Relaxed structures from a DFT study of these cases:
- an N vacancy with added H near the interface of Al2SiO5 on GaN(0001)
- an N vacancy near the interface of Al2SiO5 on GaN(0001)

They can include metastable forms and reference structures, such as a clean host or a free molecule. Learned potentials proposed many of the starting structures, and made any amorphous part.

A periodic cell (Al30Ga75H5N74O76Si15, charge -1, net moment 1 μB), relaxed in r2SCAN:
275
Lattice="11.4785 0 0 -0.4415 11.47 0 0.5053 -0.5656 23.5528" pbc="T T T"
N 0.533 1.666 0.04
N 11.188 4.715 0.046
N 1.08 10.057 -0.001
N 3.627 0.933 0.093
N 2.733 4.071 0.057
N 8.093 5.591 0.132
N 10.45 7.819 0.058
N 7.326 8.637 0.132
N 9.456 10.873 0.078
N 4.984 6.38 0.255
Ga 8.511 0.712 0.511
Ga 5.415 1.524 0.543
Ga 7.61 3.749 0.585
Ga 5.9 9.855 0.599
Ga 2.858 10.552 0.591
Ga 2.302 2.267 0.656
Ga 10.719 2.972 0.655
Ga 4.509 4.545 0.678
Ga 1.43 5.396 0.673
Ga 9.934 6.028 0.65
Ga 3.556 7.652 0.735
Ga 0.902 8.099 0.671
Ga 9.092 9.063 0.722
Ga -0.221 11.341 0.671
Ga 6.782 6.891 0.781
N 8.525 0.676 2.499
N 5.451 1.45 2.525
N 2.345 2.205 2.607
N 10.733 2.959 2.61
N 7.651 3.745 2.557
N 4.555 4.502 2.636
N 9.878 6.035 2.613
N 0.63 8.311 2.638
N 5.898 9.881 2.57
N 2.815 10.613 2.572
N -0.274 11.366 2.612
N 1.481 5.265 2.676
N 6.798 6.817 2.696
N 3.69 7.577 2.707
N 9.023 9.092 2.653
Ga 6.769 0.188 3.191
Ga 3.682 0.927 3.191
Ga 0.587 1.687 3.234
Ga 8.959 2.456 3.186
Ga 5.885 3.229 3.197
Ga 2.792 3.985 3.246
Ga 11.193 4.748 3.232
Ga 8.117 5.517 3.235
Ga 5.008 6.289 3.244
Ga 10.35 7.811 3.248
Ga 7.231 8.619 3.244
Ga 4.135 9.365 3.245
Ga 1.06 10.093 3.23
Ga 9.425 10.893 3.215
Ga 1.93 7.043 3.302
N 8.965 2.454 5.149
N 6.767 0.177 5.158
N 3.672 0.927 5.166
N 0.583 1.685 5.196
N 5.882 3.224 5.159
N 2.791 3.975 5.207
N 11.179 4.746 5.191
N 8.096 5.515 5.189
N 4.999 6.282 5.201
N 1.912 7.052 5.249
N 10.313 7.821 5.208
N 7.207 8.6 5.198
N 4.12 9.361 5.203
N 1.034 10.116 5.198
N 9.415 10.885 5.175
Ga 0.141 -0.098 5.828
Ga 8.531 0.68 5.798
Ga 5.432 1.447 5.785
Ga 2.351 2.194 5.82
Ga 10.73 2.962 5.79
Ga 7.645 3.726 5.787
Ga 4.557 4.499 5.802
Ga 1.468 5.257 5.814
Ga 9.865 6.03 5.799
Ga 6.761 6.8 5.795
Ga 3.689 7.568 5.822
Ga 0.598 8.341 5.844
Ga 8.978 9.097 5.808
Ga 5.877 9.868 5.822
Ga 2.793 10.622 5.836
N 5.416 1.451 7.738
N 10.726 2.962 7.748
N 7.636 3.723 7.743
N 9.861 6.031 7.746
N 6.742 6.794 7.748
N 11.595 -0.106 7.803
N 8.53 0.678 7.753
N 2.334 2.188 7.794
N 4.537 4.502 7.755
N 1.461 5.264 7.766
N 3.678 7.564 7.772
N 0.598 8.355 7.804
N 8.963 9.086 7.767
N 5.857 9.862 7.779
N 2.778 10.611 7.806
Ga 8.081 5.524 8.324
Ga 6.751 0.19 8.353
Ga 3.676 0.916 8.415
Ga 0.552 1.683 8.393
Ga 8.967 2.461 8.381
Ga 5.857 3.235 8.367
Ga 2.778 3.992 8.386
Ga 11.176 4.745 8.359
Ga 4.976 6.279 8.404
Ga 1.919 7.051 8.391
Ga 10.305 7.817 8.373
Ga 7.189 8.575 8.378
Ga 9.376 10.858 8.428
Ga 4.094 9.326 8.45
Ga 1.021 10.134 8.477
N 6.739 0.215 10.277
N 8.967 2.477 10.347
N 5.841 3.251 10.312
N 11.174 4.737 10.311
N 8.085 5.536 10.254
N 1.915 7.044 10.327
N 10.327 7.8 10.314
N 7.163 8.559 10.321
N 3.671 0.913 10.383
N 0.524 1.675 10.363
N 2.752 3.991 10.354
N 4.954 6.258 10.36
N 4.078 9.298 10.417
N 9.318 10.841 10.408
N 1.003 10.166 10.494
Ga 5.439 1.454 10.938
Ga 2.31 2.192 10.868
Ga 7.616 3.778 10.868
Ga 1.441 5.286 10.93
Ga 9.844 6.026 10.854
Ga 6.729 6.77 10.895
Ga 0.603 8.317 10.933
Ga 5.865 9.875 10.9
Ga 11.496 -0.087 11.031
Ga 8.459 0.706 10.978
Ga 10.717 2.986 10.968
Ga 4.52 4.5 11.004
Ga 8.93 9.004 11.017
Ga 3.653 7.509 11.117
Ga 2.83 10.605 11.132
H 9.043 8.624 12.491
O 5.961 10.345 12.613
O 2.261 2.04 12.739
O 7.572 3.821 12.717
O 9.77 5.643 12.701
O 6.809 6.402 12.686
O 0.994 8.215 12.743
O 8.344 1.088 12.848
O 5.491 1.792 12.803
O 4.178 4.157 12.843
O 1.137 5.46 12.816
O 11.064 0.339 12.867
O 11.114 3.122 12.884
O 3.558 7.059 12.9
O 3.276 10.657 12.922
Al 0.619 1.717 13.471
Al 3.899 2.222 13.531
Al 7.126 2.265 13.467
Al 11.123 4.801 13.46
Al 8.163 5.445 13.495
Al 2.11 6.644 13.743
Al 9.504 0.17 13.878
O 8.126 10.086 13.975
Si 6.441 10.08 14.088
Si 0.556 8.833 14.175
Al 6.337 7.059 14.295
Si 4.27 4.76 14.377
O 10.493 8.924 14.441
Si 2.857 10.861 14.447
O 1.365 10.183 14.499
O 8.123 7.072 14.59
O 5.92 8.662 14.63
O 3.501 0.984 14.776
O 5.489 5.644 14.835
Al 8.837 8.655 14.831
O 8.6 4.548 14.931
O 4.188 3.229 15.019
O 2.829 5.343 14.966
O 1.113 7.508 15.033
O 0.802 1.475 15.101
O 7.102 2.441 15.146
O 6.484 -0.288 15.163
O 11.1 5.202 15.227
O 9.637 0.75 15.459
O 3.553 10.314 15.871
Si 9.671 4.743 16.036
Al 3.785 2.136 16.448
Al 11.508 6.724 16.374
O 8.622 9.254 16.403
Si 6.646 2.461 16.645
Al 1.076 1.012 16.683
Al 2.377 4.644 16.663
Al 5.206 11.009 16.672
O 5.366 1.407 16.83
O 1.279 3.307 16.838
O 9.89 3.344 16.859
Al 9.396 1.262 17.033
O 9.714 6.094 16.99
O 0.736 10.703 16.955
O 1.505 6.104 17.162
O 4.106 7.267 17.224
O 2.733 1.014 17.334
O 6.3 3.84 17.339
O 11.189 8.162 17.309
Al 2.639 10.673 17.434
O 3.705 3.732 17.451
O 7.746 1.661 17.61
O 6.825 6.846 17.634
Al 11.383 3.2 17.815
Si 8.143 9.691 17.828
O 6.533 10.13 17.759
O 11.177 1.378 17.94
Si 0.362 9.451 17.94
Al 2.526 7.36 17.964
O 1.991 9.057 18.133
O 9.326 -0.291 18.232
Si 5.377 7.146 18.221
O 4.212 10.773 18.24
Al 8.471 6.763 18.278
Al 5.082 3.926 18.652
O 8.49 8.473 18.833
O 5.001 5.744 19.102
O 11.186 4.196 19.169
O 11.167 10.131 19.208
Al 10.699 0.1 19.298
O 5.18 8.338 19.331
Al 5.469 10.12 19.274
O 8.758 5.399 19.395
Al 7.448 1.819 19.46
O 9.075 2.639 19.549
O 2.472 6.584 19.492
O 6.001 2.773 19.689
Si 9.696 4.183 19.805
O 7.103 0.109 19.993
O 3.651 4.135 20.146
Si 3.621 5.752 20.135
O 10.694 0.919 20.906
O 5.357 10.05 21.131
O 2.976 8.971 21.229
O 1.754 -0.41 21.292
O 1.431 2.654 21.289
O 11.59 5.937 21.279
O 7.596 2.033 21.388
O 10.094 3.816 21.392
O 9.426 7.402 21.377
O 0.327 8.582 21.373
O 8.042 9.885 21.367
O 6.373 4.468 21.477
O 4.148 6.502 21.471
O 6.4 7.487 21.475
Al 4.632 8.421 21.523
Si 6.756 10.832 21.522
Al 9.409 2.15 21.556
Si 6.104 2.866 21.596
Al 0.903 1.023 21.726
O 4.58 2.259 21.658
Al 3.113 3.306 21.672
Al 0.476 4.291 21.713
H 2.141 4.827 21.785
Si 10.954 7.276 21.83
Al 7.973 8.184 21.786
Si 1.591 9.527 21.77
Al 5.763 5.954 21.999
H 4.124 0.435 22.626
H 9.958 10.228 22.612
H 8.604 5.07 22.665
N 7.213 -0.31 23.289
N 9.477 1.924 23.451
N 6.336 2.747 23.508
N 4.698 8.751 23.492

A periodic cell (Al30Ga75H5N74O76Si15, charge +4), relaxed in r2SCAN:
275
Lattice="11.4785 0 0 -0.4415 11.47 0 0.5053 -0.5656 23.5528" pbc="T T T"
N 3.628 0.94 0.026
N 0.492 1.742 0.014
N 9.434 10.922 0.035
N 8.09 5.604 0.097
N 5.054 6.358 0.144
Ga 8.485 0.764 0.503
Ga 5.414 1.545 0.518
Ga 5.948 9.903 0.514
Ga 10.635 3.018 0.614
Ga 7.554 3.786 0.572
Ga 9.885 6.037 0.647
Ga 2.874 10.594 0.601
Ga 0.136 0.003 0.69
Ga 2.296 2.197 0.655
Ga 4.513 4.565 0.651
Ga 1.325 4.961 0.744
Ga 6.849 6.937 0.719
Ga 8.924 9.145 0.657
Ga 4.032 7.739 0.817
Ga 0.397 8.637 0.801
N 8.508 0.717 2.464
N 5.43 1.481 2.478
N 10.709 3.023 2.546
N 7.617 3.776 2.517
N 5.874 9.912 2.499
N 2.794 10.649 2.546
N 0.143 -0.057 2.595
N 2.323 2.24 2.571
N 4.523 4.537 2.582
N 1.442 5.309 2.577
N 9.857 6.073 2.569
N 6.766 6.851 2.635
N 3.66 7.61 2.634
N 0.591 8.378 2.615
N 8.999 9.128 2.583
Ga 6.751 0.216 3.177
Ga 3.679 0.968 3.204
Ga 0.556 1.743 3.24
Ga 8.929 2.493 3.183
Ga 5.863 3.251 3.195
Ga 8.073 5.545 3.225
Ga 7.198 8.65 3.227
Ga 9.391 10.927 3.217
Ga 2.793 4.006 3.257
Ga 11.132 4.786 3.262
Ga 5.009 6.295 3.261
Ga 1.905 7.084 3.256
Ga 10.268 7.842 3.274
Ga 4.131 9.432 3.259
Ga 1.055 10.19 3.285
N 6.75 0.198 5.124
N 3.657 0.954 5.146
N 8.955 2.482 5.12
N 5.86 3.25 5.132
N 9.399 10.91 5.148
N 0.567 1.72 5.169
N 2.767 4.011 5.174
N 11.17 4.777 5.17
N 8.078 5.541 5.154
N 4.977 6.311 5.175
N 1.894 7.08 5.171
N 10.295 7.847 5.184
N 7.191 8.623 5.159
N 4.107 9.38 5.177
N 1.024 10.145 5.195
Ga 11.598 -0.063 5.837
Ga 8.513 0.706 5.798
Ga 5.424 1.467 5.794
Ga 2.334 2.22 5.831
Ga 10.713 2.986 5.806
Ga 7.629 3.749 5.786
Ga 4.542 4.522 5.811
Ga 1.455 5.293 5.828
Ga 9.841 6.053 5.809
Ga 6.749 6.827 5.799
Ga 3.668 7.593 5.834
Ga 0.581 8.363 5.85
Ga 8.954 9.129 5.813
Ga 5.871 9.89 5.828
Ga 2.79 10.648 5.856
N 8.523 0.689 7.737
N 5.416 1.456 7.732
N 10.723 2.979 7.741
N 7.631 3.732 7.722
N 4.528 4.517 7.741
N 9.85 6.041 7.728
N 6.732 6.805 7.73
N 8.954 9.104 7.743
N 11.597 -0.086 7.781
N 2.331 2.208 7.781
N 1.457 5.293 7.757
N 3.662 7.581 7.766
N 0.585 8.368 7.784
N 5.855 9.866 7.766
N 2.783 10.622 7.797
Ga 8.07 5.531 8.325
Ga 6.752 0.188 8.366
Ga 3.672 0.928 8.421
Ga 0.549 1.698 8.405
Ga 8.961 2.469 8.386
Ga 5.853 3.247 8.362
Ga 2.772 4.01 8.398
Ga 11.17 4.763 8.369
Ga 4.969 6.293 8.411
Ga 1.904 7.078 8.419
Ga 10.284 7.83 8.37
Ga 7.191 8.581 8.388
Ga 9.382 10.873 8.422
Ga 4.101 9.34 8.47
Ga 1.02 10.151 8.474
N 8.08 5.524 10.245
N 6.753 0.19 10.295
N 8.972 2.466 10.346
N 5.842 3.251 10.298
N 11.178 4.747 10.311
N 10.293 7.803 10.291
N 7.183 8.547 10.318
N 3.675 0.912 10.384
N 0.534 1.679 10.364
N 2.753 4.005 10.356
N 4.952 6.264 10.36
N 1.894 7.079 10.356
N 4.103 9.307 10.437
N 9.354 10.846 10.381
N 1.02 10.174 10.464
Ga 5.452 1.451 10.901
Ga 2.317 2.2 10.874
Ga 7.62 3.768 10.86
Ga 1.442 5.306 10.937
Ga 9.835 6.031 10.85
Ga 6.736 6.763 10.9
Ga 0.551 8.346 10.932
Ga 5.893 9.856 10.938
Ga 11.524 -0.091 11.043
Ga 8.493 0.678 10.963
Ga 10.726 2.988 10.969
Ga 4.526 4.499 11
Ga 8.94 9.022 11.027
Ga 3.651 7.517 11.12
Ga 2.831 10.601 11.139
H 9.114 8.838 12.54
O 2.307 1.994 12.74
O 7.593 3.749 12.713
O 9.766 5.621 12.687
O 6.825 6.35 12.688
O 0.485 8.415 12.742
O 6.281 10.127 12.663
O 5.547 1.694 12.78
O 4.224 4.108 12.843
O 1.169 5.476 12.827
O 11.142 0.29 12.914
O 8.417 0.949 12.854
O 11.154 3.112 12.874
O 3.557 7.077 12.902
O 3.255 10.545 12.957
Al 7.197 2.157 13.407
Al 11.137 4.801 13.436
Al 0.661 1.718 13.491
Al 3.956 2.12 13.5
Al 8.178 5.361 13.498
Al 2.289 6.42 13.837
Al 9.587 0.079 13.901
Si 6.585 9.944 14.193
Al 6.34 7 14.283
Si 0.593 8.724 14.272
O 8.306 9.929 14.331
Si 4.375 4.623 14.394
Si 2.837 10.785 14.481
O 8.107 6.954 14.639
O 1.331 10.118 14.625
O 3.533 0.915 14.777
O 5.975 8.582 14.782
O 8.695 4.476 14.925
O 5.507 5.598 14.871
O 4.397 3.096 14.988
O 2.895 5.127 15
O 1.412 7.46 14.986
O 0.898 1.606 15.139
O 7.328 2.278 15.084
O 10.677 8.343 15.085
Al 8.906 8.415 15.107
O 6.582 -0.36 15.182
O 11.15 5.243 15.192
O 9.812 0.641 15.489
O 3.573 10.291 15.918
Si 9.738 4.818 16.028
Al 11.515 6.839 16.212
Al 3.905 2.063 16.389
Si 6.798 2.401 16.535
Al 5.224 10.982 16.633
Al 1.137 1.186 16.747
Al 2.349 4.554 16.702
O 5.496 1.395 16.786
O 9.726 6.233 16.905
O 8.627 8.62 16.852
Al 9.431 1.038 17.047
O 9.93 3.567 17.038
O 1.299 3.181 17.113
O 6.503 3.845 17.141
O 1.418 5.968 17.144
O 0.709 10.819 17.087
O 2.819 1.055 17.342
O 3.834 7.293 17.317
O 3.791 3.709 17.398
Al 2.699 10.755 17.482
O 7.843 1.616 17.593
O 0.258 8.054 17.554
O 6.601 6.84 17.703
O 6.523 10.023 17.777
Al 2.163 7.444 17.935
O 11.061 1.381 18.031
Al 11.33 3.222 17.984
Al 8.354 6.854 18.042
Si 8.068 9.563 18.025
Si 0.493 9.562 18.089
Si 5.141 7.184 18.236
O 4.287 10.894 18.237
O 8.885 11.011 18.231
Al 5.273 4.012 18.354
O 2.111 9.29 18.38
O 4.745 5.682 19.108
O 8.688 5.487 19.227
O 8.213 8.403 19.207
Al 10.658 0.075 19.327
O 11.071 10.067 19.3
Al 5.437 10.152 19.27
Al 7.375 1.836 19.376
O 5.006 8.365 19.38
O 5.971 2.874 19.543
O 11.166 4.159 19.456
O 8.978 2.707 19.58
O 2.227 6.737 19.583
Si 9.512 4.258 19.758
O 7.12 0.126 19.935
Si 3.445 5.895 20.174
H 1.085 6.343 20.472
O 2.95 4.471 20.619
O 10.607 0.985 20.9
Al 8.043 8.219 21.118
O 5.425 10.069 21.122
O 0.426 6.03 21.225
O 1.686 -0.325 21.262
O 7.494 2.024 21.338
O 1.331 2.7 21.307
O 9.512 7.288 21.262
O 6.44 7.505 21.323
O 3 9.119 21.261
O 8.138 9.979 21.322
O 9.849 3.992 21.41
Al 11.7 4.189 21.419
O 6.306 4.491 21.385
Al 4.643 8.465 21.405
O 0.385 8.606 21.356
O 4.566 2.237 21.489
Al 9.285 2.221 21.506
Si 6.067 2.9 21.541
O 4.114 6.64 21.458
Si 6.811 10.877 21.477
Al 0.782 1.06 21.72
Al 3.092 3.125 21.659
Si 1.598 9.638 21.73
Si 10.988 7.346 21.796
Al 5.771 6.013 21.877
H 4.127 0.412 22.557
H 8.609 5.079 22.632
H 9.901 10.301 22.568
N 7.218 -0.279 23.248
N 9.426 1.983 23.394
N 6.283 2.772 23.437
N 11.673 4.24 23.41
N 4.664 8.768 23.444
N 3.23 3.465 23.516
N 10.907 7.262 23.538
N 7.782 8.08 23.531
N 1.558 9.619 23.529

A periodic cell (Al30Ga75H5N74O76Si15, charge +4), relaxed in r2SCAN:
275
Lattice="11.4785 0 0 -0.4415 11.47 0 0.5053 -0.5656 23.5528" pbc="T T T"
N 3.618 0.947 0.027
N 0.488 1.731 0.012
N 10.363 7.839 0.016
N 7.256 8.646 0.004
N 9.424 10.915 0.037
N 8.084 5.601 0.108
N 5.055 6.356 0.142
Ga 8.469 0.751 0.507
Ga 5.404 1.551 0.529
Ga 5.934 9.901 0.52
Ga 2.286 2.212 0.645
Ga 10.617 2.997 0.631
Ga 7.551 3.783 0.574
Ga 4.503 4.565 0.649
Ga 2.875 10.605 0.616
Ga 0.121 0.001 0.693
Ga 1.304 4.955 0.749
Ga 9.882 6.035 0.66
Ga 6.847 6.933 0.731
Ga 8.921 9.128 0.656
Ga 4.017 7.733 0.801
Ga 0.375 8.615 0.805
N 8.496 0.707 2.467
N 5.421 1.481 2.484
N 7.61 3.771 2.521
N 5.855 9.909 2.5
N 2.786 10.648 2.546
N 2.314 2.241 2.565
N 10.697 3.005 2.563
N 4.515 4.535 2.58
N 1.433 5.304 2.583
N 9.847 6.068 2.586
N 6.758 6.845 2.645
N 3.651 7.609 2.621
N 0.586 8.376 2.62
N 8.987 9.126 2.591
N -0.304 11.404 2.593
Ga 6.739 0.212 3.181
Ga 3.669 0.971 3.205
Ga 0.55 1.737 3.244
Ga 8.917 2.484 3.191
Ga 5.856 3.252 3.198
Ga 8.067 5.539 3.232
Ga 7.19 8.648 3.227
Ga 9.381 10.919 3.22
Ga 2.784 4.006 3.258
Ga 11.122 4.776 3.265
Ga 5 6.293 3.259
Ga 1.897 7.079 3.255
Ga 10.257 7.838 3.279
Ga 4.12 9.425 3.263
Ga 1.046 10.183 3.288
N 6.743 0.195 5.127
N 3.651 0.952 5.146
N 8.947 2.478 5.126
N 5.854 3.249 5.134
N 0.563 1.715 5.172
N 2.762 4.008 5.175
N 11.164 4.772 5.174
N 8.072 5.538 5.16
N 4.969 6.31 5.174
N 1.889 7.078 5.171
N 10.29 7.845 5.19
N 7.184 8.622 5.161
N 4.099 9.377 5.178
N 1.019 10.143 5.196
N 9.395 10.909 5.151
Ga 11.593 -0.066 5.841
Ga 8.507 0.702 5.802
Ga 5.419 1.466 5.794
Ga 2.329 2.219 5.833
Ga 10.707 2.982 5.808
Ga 7.624 3.746 5.791
Ga 4.536 4.521 5.812
Ga 1.449 5.29 5.827
Ga 9.836 6.05 5.81
Ga 6.743 6.826 5.799
Ga 3.661 7.59 5.836
Ga 8.948 9.127 5.814
Ga 5.865 9.887 5.83
Ga 0.577 8.36 5.851
Ga 2.784 10.647 5.857
N 8.521 0.687 7.74
N 5.414 1.456 7.731
N 10.72 2.977 7.742
N 7.629 3.732 7.726
N 4.526 4.517 7.741
N 9.848 6.041 7.73
N 6.729 6.804 7.73
N 8.951 9.104 7.744
N 11.594 -0.087 7.784
N 2.329 2.207 7.782
N 1.454 5.292 7.756
N 3.659 7.579 7.767
N 0.584 8.367 7.785
N 5.853 9.866 7.767
N 2.78 10.622 7.797
Ga 8.068 5.531 8.327
Ga 6.75 0.188 8.367
Ga 3.67 0.928 8.42
Ga 0.546 1.697 8.406
Ga 8.959 2.468 8.389
Ga 5.851 3.246 8.363
Ga 2.769 4.011 8.396
Ga 11.168 4.762 8.369
Ga 4.968 6.293 8.411
Ga 1.902 7.076 8.418
Ga 10.282 7.83 8.37
Ga 7.189 8.58 8.388
Ga 9.379 10.871 8.426
Ga 4.098 9.339 8.469
Ga 1.018 10.15 8.475
N 8.082 5.526 10.247
N 6.753 0.191 10.295
N 8.971 2.467 10.348
N 5.843 3.252 10.299
N 11.179 4.747 10.31
N 10.295 7.804 10.291
N 7.185 8.547 10.317
N 3.676 0.914 10.381
N 0.533 1.68 10.364
N 2.753 4.007 10.354
N 4.954 6.266 10.36
N 1.896 7.078 10.354
N 4.103 9.307 10.435
N 9.354 10.847 10.386
N 1.02 10.175 10.464
Ga 5.453 1.453 10.901
Ga 2.317 2.202 10.87
Ga 7.62 3.771 10.861
Ga 1.442 5.306 10.937
Ga 9.838 6.032 10.851
Ga 6.738 6.765 10.902
Ga 0.554 8.345 10.929
Ga 5.894 9.857 10.935
Ga 11.525 -0.088 11.045
Ga 8.493 0.679 10.966
Ga 10.725 2.99 10.969
Ga 4.526 4.501 10.996
Ga 8.94 9.022 11.029
Ga 3.652 7.517 11.119
Ga 2.832 10.603 11.133
H 9.122 8.831 12.54
O 2.311 2.003 12.735
O 7.597 3.758 12.715
O 9.777 5.63 12.69
O 6.837 6.364 12.692
O 0.517 8.398 12.74
O 6.299 10.128 12.655
O 5.553 1.7 12.778
O 4.228 4.115 12.84
O 1.176 5.474 12.829
O 11.151 0.296 12.918
O 8.424 0.956 12.858
O 11.154 3.117 12.872
O 3.565 7.077 12.901
O 3.267 10.556 12.947
Al 7.203 2.164 13.408
Al 11.142 4.804 13.441
Al 0.667 1.728 13.489
Al 3.961 2.131 13.493
Al 8.187 5.37 13.499
Al 2.296 6.421 13.834
Al 9.596 0.09 13.906
Si 6.602 9.951 14.185
Al 6.351 7.009 14.288
Si 0.608 8.72 14.269
O 8.321 9.936 14.328
Si 4.384 4.631 14.39
Si 2.843 10.796 14.467
O 8.117 6.958 14.649
O 1.342 10.119 14.614
O 3.533 0.926 14.768
O 5.989 8.594 14.781
O 8.722 4.484 14.919
O 5.516 5.605 14.869
O 4.414 3.103 14.979
O 2.903 5.129 15
O 1.431 7.462 14.993
O 0.909 1.644 15.137
O 7.345 2.293 15.085
O 10.69 8.336 15.071
Al 8.922 8.422 15.102
O 6.597 -0.346 15.167
O 11.176 5.239 15.205
O 9.826 0.649 15.494
O 3.584 10.305 15.902
Si 9.757 4.81 16.032
Al 11.536 6.838 16.219
Al 3.918 2.075 16.377
Si 6.804 2.407 16.533
Al 5.239 10.985 16.615
Al 1.143 1.218 16.745
Al 2.36 4.556 16.704
O 5.504 1.398 16.772
O 8.666 8.636 16.848
O 9.754 6.221 16.921
Al 9.445 1.082 17.044
O 9.935 3.537 17.02
O 1.297 3.2 17.128
O 6.511 3.849 17.145
O 0.718 10.846 17.059
O 1.466 5.987 17.165
O 2.827 1.08 17.337
O 3.9 7.364 17.257
O 3.803 3.712 17.387
O 0.294 8.083 17.519
Al 2.712 10.788 17.456
O 7.84 1.613 17.591
O 6.637 6.868 17.695
O 6.538 10.02 17.763
Al 2.224 7.486 17.873
O 11.075 1.393 18.035
Al 11.329 3.237 18.003
Si 8.089 9.571 18.016
Al 8.38 6.846 18.056
Si 0.508 9.588 18.059
Si 5.171 7.201 18.215
O 4.299 10.901 18.219
O 8.892 11.025 18.238
Al 5.278 4.017 18.356
O 2.13 9.332 18.359
O 4.772 5.702 19.073
O 8.666 5.469 19.232
O 8.239 8.412 19.203
Al 10.67 0.088 19.317
O 11.11 10.094 19.288
Al 5.452 10.17 19.253
Al 7.367 1.823 19.371
O 5.035 8.377 19.391
O 5.968 2.866 19.544
O 11.133 4.162 19.462
O 8.964 2.688 19.588
O 2.424 6.969 19.562
Si 9.496 4.248 19.781
O 7.081 0.107 19.923
Si 3.46 5.918 20.144
H 2.587 8.245 20.429
O 2.985 4.473 20.518
O 10.626 0.974 20.902
Al 8.067 8.222 21.1
O 2.871 8.939 21.13
O 5.347 10.096 21.129
O 1.732 -0.326 21.278
O 7.478 1.976 21.342
O 1.329 2.731 21.317
O 9.496 7.273 21.287
O 6.457 7.504 21.332
O 8.08 9.978 21.323
O 9.816 3.962 21.428
O 6.344 4.475 21.381
O 0.391 5.967 21.392
Al 4.753 8.421 21.399
O 0.305 8.609 21.38
Al 9.279 2.2 21.51
O 4.55 2.256 21.491
Si 6.065 2.888 21.54
Al 11.672 4.241 21.463
O 4.15 6.624 21.451
Si 6.763 10.887 21.486
Al 3.083 3.171 21.631
Al 0.799 1.081 21.715
Si 10.998 7.244 21.793
Si 1.487 9.626 21.76
Al 5.801 5.989 21.879
H 4.125 0.434 22.559
H 8.614 5.078 22.643
H 9.896 10.291 22.57
N 7.189 -0.286 23.257
N 9.409 1.961 23.4
N 6.276 2.77 23.437
N 4.633 8.764 23.407
N 3.22 3.488 23.501
N 11.638 4.191 23.469
N 1.572 9.596 23.519
